Calculated properties

SnGeSe₄ (Cmmm) was studied in PBE, where its volume per atom equals 26.7 A^3/atom.

Within PBEsol, In₂PAs (P3m1) (P3m1 chemical order, 50% hetero-pairs) is found to have a lattice parameter a of 4.222 Å, a lattice constant c of 13.87 Å, a density of 5.204 g cm⁻³ and a mean nearest-neighbor separation of 2.572 Å.

Within PBE, NiAgAl₃ (P3m1) (+1.2% biaxial strain parallel to (0001)) is found to have a lattice parameter a of 4.275 Å, a lattice constant c of 15.36 Å, a density of 5.074 g cm⁻³, a mean nearest-neighbor separation of 2.470 Å, a shortest Al nearest-neighbour distance of 2.363 Å and a longest center-to-vertex distance in the Al coordination polyhedron of 2.969 Å.

VPtNi (C2/c) was studied in PBE (remark: doubtful: it includes the strain energy of another functional's geometry), where its ΔHf equals -0.43 eV atom⁻¹.

Sr₂NbTiO₆ (P4/mmm) was studied in r2SCAN, where its D(E) averaged from about 0.2 eV below to about 0.2 eV above EF equals 0.193 states/eV per atom.

Fe₄CoPtNi₂ (P4/mmm) was studied in MACE-MPA-0 (machine-learned potential), where its ΔHf equals -0.07 eV atom⁻¹.

Within PBEsol, silver cobalt oxide (AgCoO₂) (R-3m) (strained +1.5% in shear between [0001] and [11-20]) is found to have a calculated minimum direct band gap of 0.418 eV.

Within HSE06@PBE, Ba₂HfZrO₆ (P4/mmm) is found to have a calculated band gap Eg of 5.19 eV.

Sc₃LuN (Pm-3m) was studied in PET-OMat-S (machine-learned potential), where its ΔHf equals -0.56 eV atom⁻¹.

Within LDA, AlGeSiO6 (P2) (+0.8% biaxial strain in the (001) plane) is found to have a longest center-to-vertex distance in the Ge coordination polyhedron of 1.749 Å and a perpendicular strain ε⊥ along the (001) normal of -1.150 %.

Within PBEsol, GeSi₂O₆ (C222) (+1.6% (010) biaxial strain, out-of-plane dimension fixed) is found to have a mean nearest-neighbor separation of 1.652 Å, a shortest Si nearest-neighbour distance of 1.638 Å and a longest center-to-vertex distance in the Si coordination polyhedron of 1.639 Å.

Within MS2, a sheet of Zr2SSe3 (remark: doubtful) is found to have an electron affinity χ of 5.24 eV.

Within PBEsol, InGaAsBi (Pmm2) is found to have a ΔHf of -0.04 eV atom⁻¹.

Within PBE, 4H-silicon carbide (-3% biaxial strain parallel to (0001)) is found to have an ε(0) of 10.3. In the lab, SiC (4H, P63mc) shows a static permittivity of 10 (298 K, undoped).

Within HSE06@PBE, WMo3Te8 (Pmm2) (+0.8% biaxial strain in the (010) plane) is found to have a calculated minimum direct band gap of 1.335 eV.

Within PBEsol, Al₂PSb (R3m) (-0.8% biaxial strain parallel to (0001)) is found to have a volume per atom of 24.3 A^3/atom.

β-Ge3N4 (P63/m) was studied in PBE, where its calculated minimum direct band gap equals 2.128 eV.

Ga₂NAs (Cm) was studied in PBEsol, where its average As-site bond length (4 nearest neighbors) equals 2.409 Å.

Within PBEsol, CuCoOS (Cm) (remark: doubtful) is found to have a maximum spin magnetic moment on a single atom of 2.158 Bohr magnetons.

tin diselenide (SnSe₂) (P6₃mc) (in the SnS₂ lattice) was studied in LDA, where its B0 equals 83 GPa.

An isolated sheet of W₂Mo₂S₅Se₃ (uniaxial strain of +2.4% in the sheet plane, transverse to the shortest primitive vector) was studied in HSE06@PBE, where its calculated band gap Eg equals 1.97 eV.

TiHf₂NbO₈ (Cmm2) was studied in LDA, where its total magnetic moment per atom equals 0.07 μ_B/atom.

Zn₃S₂Se (P3m1) was studied in HSE06, where its calculated minimum direct band gap equals 2.731 eV.

Within PBE, HgSO4 (F-43m) is found to have a density of 3.200 g cm⁻³, a mean nearest-neighbor separation of 1.604 Å, a lattice parameter a of 8.507 Å and an average Hg-site bond length (4 nearest neighbors) of 2.199 Å. When HgSO4 (orthorhombic, Pmn21) is measured, the density is 6.47 g/cm³ (298 K).